Computed values

formula  space group  theory  result
K$_2$PdBr$_2$F$_2$  #65  evGW0  calculated band gap 3.71 eV
Mn3CAs  I4/mcm  DFT (r2SCAN)  largest atomic moment 3.28 μB; magnetisation 0.36 T; size of the spin polarisation at Fermi level 14 %; lead of parallel spins over the best other order -131.6 meV per magnetic atom